{"formula": "Cu3AsS4", "sg": "I-42m, #121", "case": "Mn_{As}, 1-in-5 replacement", "xc": "PET-OMat-S (machine-learned potential)", "energy of substitution [eV]": -1.1}
{"formula": "CdSn7O8", "sg": "P4mm, #99", "case": "Au_{Sn} (site 1 of 7), 1-in-14 replacement", "xc": "PET-OMat-S (machine-learned potential)", "remark": "doubtful: it includes the strain energy of another functional's geometry", "energy of substitution [eV]": 1.8}